{"compound": "tetragonal Zr8Bi", "space_group": "I4/mmm", "method": "SOGGA", "density of states N(E) averaged over approximately E_F ± 0.2 eV [states/eV per atom]": 1.137}
{"compound": "monoclinic HfZrN2", "space_group": "C2/m", "system": "(010) slab, slab thickness = 7.9 Å", "method": "r2SCAN", "density of states N(E) averaged over approximately E_F ± 0.2 eV [states/eV per atom]": 0.523}
{"compound": "Y3Sc7", "system": "(100) film, about 8 Å thick ({110} on the underlying cubic axes), with Hf for the outermost Sc", "method": "HSE06", "density of states N(E) averaged over approximately E_F ± 0.2 eV [states/eV per atom]": 1.177}
{"compound": "SrRuGe3", "space_group": "I4mm", "system": "(100) surface, 13.3 Å film", "method": "vdW-DF-cx", "density of states N(E) averaged over approximately E_F ± 0.2 eV [states/eV per atom]": 0.580}